[r²SCAN+rVV10] Rb₂NaAgBr₆ (I4/m): volume = 32 Å³ per atom
[r²SCAN+rVV10] NiO (Fm-3m): density = 6.94 g/cm³, energy above competing phases = -102 meV/atom, cohesive energy = 5.09 eV/atom; vs observed: density = 6.898 g/cm³ (bunsenite, mineral, specific gravity), cohesive energy = 915 kJ/mol, or 4.74 eV per atom (heats of formation)
[r²SCAN] Ce2AsO2 (P-3m1): magnetic moment = 0.0 μB per atom
[r²SCAN] K₄TiSiP₄ (I222): magnetic moment = 0.0 μB per atom
[r²SCAN] Sc₃Nb₂Si₄ (P2₁/c): formation energy = -0.8 eV per atom
[r²SCAN] Bi₂ScO₄Cl (P4/mmm), treated as non-magnetic: calculated least direct gap = 2.29 eV
[GGA-PBE] divanadium hydride (V₂H) (C2/m): density = 5.91 g/cm³, energy above competing phases = 10 meV/atom, cohesive energy = 4.49 eV/atom, states at Fermi level = 0.75 per eV per atom
[GGA-PBE] Zr₂OsPtSb₂ (I4̄2d): density = 10.33 g/cm³, energy above competing phases = -117 meV/atom, cohesive energy = 6.08 eV/atom
[r²SCAN] Fe(OH)₂F (C222₁): magnetic moment = 0.0 μB per atom
[r²SCAN+rVV10] Co3NiH2 (P-3m1): largest atomic moment = 1.78 μB, magnetisation = 1.48 T, size of the spin polarisation at Fermi level = 63 %, lead of parallel spins over the best other order = 42.9 meV per magnetic atom
[r²SCAN] TlAg₂O₃ (C2/m): calculated band gap = 0.4 eV
[r²SCAN+rVV10] TiMn₅Cu₃Sn (Cm): largest atomic moment = 3.74 μB
[HSE06] HgGaAlTe₄ (I4̄): calculated least direct gap = 1.60 eV
[r²SCAN+U] sodium barium orthovanadate (NaBaVO₄) (P3): volume = 15 Å³ per atom
[r²SCAN+rVV10] CsCuWSe4 (Pma2): density = 4.90 g/cm³, energy above competing phases = 79 meV/atom, cohesive energy = 4.09 eV/atom
[r²SCAN+U] LiMnCrO₄ (Pmc2₁): volume = 9 Å³ per atom
[r²SCAN+rVV10] KTl₂PdCl₅ (P4/mmm), treated as non-magnetic: density = 4.74 g/cm³, cohesive energy = 3.11 eV/atom, states at Fermi level = 0.137 per eV per atom
[r²SCAN] CsLi₂Bi (R3̄m): density = 4.30 g/cm³, energy above competing phases = -20 meV/atom, cohesive energy = 2.15 eV/atom
[r²SCAN] Ni₃O₂(OH)₄ (C2/m): formation energy = -1.1 eV per atom
[r²SCAN] AuGaCl₄ (P4̄2c): formation energy = -0.9 eV per atom
[r²SCAN+U] LiCoFeF₆ (P312): volume = 11 Å³ per atom
[r²SCAN] NaLaHgF₆ (P3): electronic permittivity by r2SCAN = 2.75
[r²SCAN+rVV10] LaGaI (P3̄m1): volume = 32 Å³ per atom
[GGA-PBE] Ho3Al2 (P42/mnm) (remark: 4f levels left out): calculated band gap = 0.0 eV